Computed values

* NaTl-type LiCd (Fd-3m, #227), geometry optimized at the r²SCAN level: LAK + Boltzmann transport with a constant mean free path (remark: not checked against measurements) three-axis average of the transverse orbital MR at a field-mean free path product of 100 T nm 0.56 %, three-axis average of the transverse orbital MR at a field-mean free path product of 1000 T nm 20 %, ordinary (orbital) longitudinal magnetoresistance averaged over three axes at a field–mean-free-path product of 100 T nm 0.32 %, ordinary (orbital) longitudinal magnetoresistance averaged over three axes at a field–mean-free-path product of 1000 T nm 10 %
* hexagonal Y-Ag-Sn compound YAgSn (P63mc, #186), geometry optimized at the r²SCAN level: HSE06 + Boltzmann transport with a constant mean free path (remark: not checked against measurements) three-axis average of the transverse orbital MR at a field-mean free path product of 100 T nm 1.3 %, three-axis average of the transverse orbital MR at a field-mean free path product of 1000 T nm 91 %, ordinary (orbital) longitudinal magnetoresistance averaged over three axes at a field–mean-free-path product of 100 T nm 0.20 %, ordinary (orbital) longitudinal magnetoresistance averaged over three axes at a field–mean-free-path product of 1000 T nm 6.2 %
* hexagonal Sc5Pt9Si7 (scandium platinum silicide) (P-6, #174), geometry optimized at the r²SCAN level: PBEsol + Boltzmann transport with a constant mean free path (remark: not checked against measurements) three-axis average of the transverse orbital MR at a field-mean free path product of 100 T nm 1.1 %, three-axis average of the transverse orbital MR at a field-mean free path product of 1000 T nm 51 %, ordinary (orbital) longitudinal magnetoresistance averaged over three axes at a field–mean-free-path product of 100 T nm 0.55 %, ordinary (orbital) longitudinal magnetoresistance averaged over three axes at a field–mean-free-path product of 1000 T nm 23 %
* cubic Hf-Pd compound Hf2Pd (Fd-3m, #227), geometry optimized at the r²SCAN level: r²SCAN+SOC + Boltzmann transport with a constant mean free path (remark: not checked against measurements; it has a gap, or nearly one, in some functional, so may be no metal) three-axis average of the transverse orbital MR at a field-mean free path product of 100 T nm 1.4 %, three-axis average of the transverse orbital MR at a field-mean free path product of 1000 T nm 50 %, ordinary (orbital) longitudinal magnetoresistance averaged over three axes at a field–mean-free-path product of 100 T nm 0.51 %, ordinary (orbital) longitudinal magnetoresistance averaged over three axes at a field–mean-free-path product of 1000 T nm 8.7 %
* rhombohedral nickel subsulfide (R32, #155), geometry optimized at the r²SCAN level: LAK + Boltzmann transport with a constant mean free path (remark: not checked against measurements) three-axis average of the transverse orbital MR at a field-mean free path product of 100 T nm 0.31 %, three-axis average of the transverse orbital MR at a field-mean free path product of 1000 T nm 16 %, ordinary (orbital) longitudinal magnetoresistance averaged over three axes at a field–mean-free-path product of 100 T nm 0.098 %, ordinary (orbital) longitudinal magnetoresistance averaged over three axes at a field–mean-free-path product of 1000 T nm 5.1 %
* HfAs2 (Pnma), r2SCAN structure, axes b < a < c: HSE06 + Boltzmann transport with a constant mean free path (remark: not checked against measurements) three-axis average of the transverse orbital MR at a field-mean free path product of 100 T nm 3.2 %, three-axis average of the transverse orbital MR at a field-mean free path product of 1000 T nm 99 %, ordinary (orbital) longitudinal magnetoresistance averaged over three axes at a field–mean-free-path product of 100 T nm 1.6 %, ordinary (orbital) longitudinal magnetoresistance averaged over three axes at a field–mean-free-path product of 1000 T nm 17 %
* D019 Mg3Sn, geometry optimized at the r²SCAN level: LAK + Boltzmann transport with a constant mean free path (remark: not checked against measurements) three-axis average of the transverse orbital MR at a field-mean free path product of 100 T nm 2.7 %, three-axis average of the transverse orbital MR at a field-mean free path product of 1000 T nm 72 %, ordinary (orbital) longitudinal magnetoresistance averaged over three axes at a field–mean-free-path product of 100 T nm 1.3 %, ordinary (orbital) longitudinal magnetoresistance averaged over three axes at a field–mean-free-path product of 1000 T nm 23 %
* Nb5Ge3B (P63/mcm), r2SCAN structure: PBEsol + Boltzmann transport with a constant mean free path (remark: not checked against measurements) three-axis average of the transverse orbital MR at a field-mean free path product of 100 T nm 4.6 %, three-axis average of the transverse orbital MR at a field-mean free path product of 1000 T nm 88 %, ordinary (orbital) longitudinal magnetoresistance averaged over three axes at a field–mean-free-path product of 100 T nm 2.3 %, ordinary (orbital) longitudinal magnetoresistance averaged over three axes at a field–mean-free-path product of 1000 T nm 29 %